Computed values

InGa2P3 (P3m1), neutral missing gallium atom (site 3 of 4), supercell of 36 atoms; r2SCANh (remark: doubtful); calculated widest gap near the Fermi level 0.644 eV; net spin moment of the cell 0.500 μB; largest spin moment on one atom 0.064 μB
CdHg3S2Te2 (R3m), (11-20) surface, 6.6 Å film; MACE-MPA-0+D3(BJ) (machine-learned potential); surface energy 0.28 J/m²
TiTa (P4/nmm); OFR2; density of states within about 0.2 eV of the Fermi level 1.816 states/eV per atom; mean Fermi velocity 3.270 10⁵ m/s
In4Ga2P5As (Cm); DFT-r2SCAN; lattice constant a 13.53 Å; lattice constant b 4.081 Å; lattice constant c 11.63 Å
K4Ba4Hg4BiSb3 (P-43m); r2SCAN+D3(BJ); hole mass (harmonic mean over directions) 0.328 m_e
LiCaBi (Pnma), (1 0 0) surface plane, 3.8 Å slab; HSE06+BSE; binding energy of the lowest direct exciton 0.734 eV; energy of the lowest bright exciton 0.675 eV
CoNi5 (P-6m2); DFT-PBEsol; density of states within about 0.2 eV of the Fermi level 1.557 states/eV per atom; spin polarisation near the Fermi level -79.05 %; shear modulus (Hill average) 96.17 GPa; Young's modulus (Hill average) 253.6 GPa; elastic constant C11 391.7 GPa; elastic constant C12 174.9 GPa
CaMg2Y3 (P4/mmm); DFT-r2SCAN; density of states within about 0.2 eV of the Fermi level 1.167 states/eV per atom
HfZrO4 (I41/a); LAK; calculated band gap 4.97 eV
RaSr3S4 (Cmmm), neutral Ra vacancy, 32-atom cell; DFT-HSE06; calculated widest gap near the Fermi level 3.109 eV; calculated gap between filled and empty levels 0.000 eV; net spin moment of the cell 2 μB; largest spin moment on one atom 0.316 μB
Ti3MoGa2 (P4/mmm), (1 1 0) surface plane, 9.0 Å slab; DFT-HSE06; work function 4.60 eV
C15 TiCo2 (Fd-3m); LAK; density of states within about 0.4 eV of the Fermi level 1.295 states/eV per atom
Rb2CuAuCl6 (I4/mmm); DFT-HSE06; calculated widest gap near the Fermi level 2.252 eV
Tl4InBr5 (I4/m), (1 1 0) surface plane, 7.3 Å slab; HISS+SOC; electron affinity 2.77 eV
LaAlGeO5 (C2/c), neutral missing germanium atom, supercell of 48 atoms; CAM-B3LYP; calculated widest gap near the Fermi level 8.848 eV; calculated gap between filled and empty levels 8.848 eV
Mg2Pb5S5Se2 (Cm), chlorine incorporated on the sulfur sublattice (site 5 of 5), 1/15 substitution; DFT-HSE06 (remark: doubtful: it includes the strain energy of another functional's geometry); substitution energy -0.19 eV